First-principles data

According to HSE06, a neutral platinum-on-zinc antisite (5-fold site) in Sr2Pt4Zn3Ga in P-4m2 (30-atom cell, from the pure elements) (remark: doubtful: it includes the strain energy of another functional's geometry) has a defect formation energy of 0.61 eV.
According to PBEsol, a neutral silicon interstitial in SnGe11Si2 in Cm (42-atom cell, from the pure elements) has a defect formation energy of 2.83 eV.
At the HSE06 level, a neutral oxygen interstitial in Ni2CuAl3 in P2_1/m (24-atom cell, from the pure elements) (remark: doubtful: it includes the strain energy of another functional's geometry) shows a defect formation energy of -0.61 eV.
According to MACE-MPA-0 (machine-learned potential), a neutral C interstitial in Fe6Co in R-3m (28-atom cell, Co-rich) has a defect formation energy of 1.15 eV.
At the HSE06+D3(BJ) level, a neutral sulfur monovacancy (site 3 of 3) in GaS in C2/m (36-atom cell, S-rich) (remark: doubtful: it includes the strain energy of another functional's geometry) shows a defect formation energy of 3.36 eV.
At the HSE06 level, a neutral arsenic-on-gallium antisite (site 2 of 2) in In3Ga2Al2As7 in P1 (28-atom cell, from the pure elements) (remark: doubtful: it includes the strain energy of another functional's geometry) shows a defect formation energy of 2.37 eV.
According to PET-OMat-S (machine-learned potential), a neutral Sc-on-Cu antisite in ScPdCu in Cmcm (36-atom cell, from the pure elements) has a defect formation energy of -0.24 eV.
According to r2SCAN, a neutral phosphorus-on-gallium antisite in Ga3Al4P7 in R3 (28-atom cell, from the pure elements) has a defect formation energy of 3.11 eV.
At the PET-OMat-S (machine-learned potential) level, a neutral Ca vacancy (site 1 of 2) in KCa2O6I in R3 (40-atom cell, from the pure elements) shows a defect formation energy of 8.81 eV.
According to GAM, a neutral titanium-on-platinum antisite in Ti4Pt4GeSi3 in I-42m (24-atom cell, from the pure elements) has a defect formation energy of 4.38 eV.
According to r2SCAN+SOC, a neutral phosphorus monovacancy in BaRuRhP2 in I-4m2 (25-atom cell, from the pure elements) (remark: doubtful: it includes the strain energy of another functional's geometry) has a defect formation energy of 3.58 eV.
At the r2SCAN+rVV10 level, a neutral zinc monovacancy in BaCaZnTe3 in Cmcm (36-atom cell, from the pure elements) (remark: doubtful: it includes the strain energy of another functional's geometry) shows a defect formation energy of 2.57 eV.
According to LDA, a neutral S vacancy (site 7 of 10) in TiSn3NbS10 in P3m1 (45-atom cell, from the pure elements) (remark: doubtful: it includes the strain energy of another functional's geometry) has a defect formation energy of 2.01 eV.
At the PET-OMat-S (machine-learned potential) level, a neutral titanium monovacancy (site 1 of 2) in Ti6VMoC4 in R3m (24-atom cell, from the pure elements) shows a defect formation energy of 4.25 eV.
According to r2SCAN+rVV10, a neutral rhodium-on-gallium antisite in Rh3PtGa2 in P2/m (24-atom cell, from the pure elements) (remark: doubtful: it includes the strain energy of another functional's geometry) has a defect formation energy of 1.99 eV.
At the r2SCAN level, a neutral sodium monovacancy (9-fold site) in Na4CdAs2 in R-3m (28-atom cell, from the pure elements) shows a defect formation energy of 1.87 eV.
According to PBEsol, a neutral Ag vacancy in PtPd2Ag3 in P-3m1 (36-atom cell, from the pure elements) has a defect formation energy of 1.40 eV.
At the AM05 level, a neutral hydrogen interstitial in KICl2 in R-3m (28-atom cell, from the pure elements) (remark: doubtful: it includes the strain energy of another functional's geometry) shows a defect formation energy of 0.51 eV.
At the r2SCAN level, a neutral strontium monovacancy (site 1 of 3) in ordered Sr0.75Ca0.25Ag in P4/mmm (32-atom cell, from the pure elements) shows a defect formation energy of 1.36 eV.
At the PBEsol level, a neutral magnesium monovacancy (8-fold site) in ordered Mg0.8Zn0.2Rh in P4/mmm (40-atom cell, from the pure elements) shows a defect formation energy of 3.36 eV.
According to PBEsol, a neutral zirconium monovacancy in Zr2VCo3 in R-3m (24-atom cell, from the pure elements) has a defect formation energy of 2.46 eV.
At the r2SCAN+SOC level, a neutral lithium interstitial in PbCdZn6Se8 in P-42m (32-atom cell, from the pure elements) (remark: doubtful: it includes the strain energy of another functional's geometry) shows a defect formation energy of 0.11 eV.
At the optB88-vdW level, a neutral tellurium monovacancy (site 3 of 4) in CuGa5Te8 in C2 (42-atom cell, from the pure elements) (remark: doubtful: it includes the strain energy of another functional's geometry) shows a defect formation energy of 1.71 eV.
At the r2SCAN level, a neutral zirconium-on-nickel antisite (5-fold site) in Zr2PtNi3Si4 in P-4m2 (40-atom cell, from the pure elements) shows a defect formation energy of 4.82 eV.